Calculated properties

## unsupported (100) nanosheet comprising 6 cationic layers of orthorhombic Pbcn-Hf$_{0.5}$Zr$_{0.5}$O$_2$, cations ordered in alternating Hf and Zr planes, 2 H$_2$O added to each face of the 30 Å² surface cell, Miller indices for a 4.9 × 5.7 × 5.2 Å cell
r2SCAN on r2SCAN+rVV10 geometries results
remark: the same calculation in r2SCAN+rVV10 missed its lab check; the bare film is only metastable
adsorption energy per H$_2$O relative to the bare film (negative if favorable): -1.947 eV